DFT results

| crystal | space group | case | theory | isomer shift against CaSnO3 or SnO2 (Sn) [mm/s] | quadrupole splitting (Sn) [mm/s] | field gradient Vzz (Sn) [×10²¹ V/m²] | field gradient's asymmetry (Sn) |
|---|---|---|---|---|---|---|---|
| C14H20BClFeOSn | P-1 | 119Sn Mössbauer spectrum | r²SCAN+rVV10 | 1.33 | -3.67 | 44.3 | 0.05 |